At the r²SCAN with a full core hole level, an O atom (neighbours In at 2.03 Å (which has 5 O), In at 2.06 Å (6 O), In at 2.12 Å (6 O)) in glassy In<sub>2</sub>O<sub>3</sub> (undefected host, quenched structure no. 6, broadening width 1 eV, energies corrected to reproduce the experimental peak in ZnO) (remark: such values missed their lab check; a learned potential made the glass) shows a peak energy of the O K-edge absorption (5th of 5 peaks) of 541.1 eV. At the LAK with a full core hole on r²SCAN geometries level, an O atom (neighbours Ga at 1.88 Å (which has 4 O), Ga at 1.91 Å (4 O), Zn at 1.91 Å (3 O); 2.35 Å from the defect) at an O vacancy (charge +2; the missing O was bonded to 1 Ga and 3 Zn; nearest metals Ga at 2.1 Å, Zn at 2.2 Å, Zn at 2.3 Å, Zn at 2.4 Å and Zn at 3.7 Å) in amorphous Ga-Zn-O with Ga:Zn = 1:1 (smeared by 1 eV, energy axis anchored to the peak position measured for ZnO) (remark: such values missed their lab check; a learned potential made the glass) shows a peak energy of the O K-edge absorption (5th of 5 peaks) of 546.9 eV.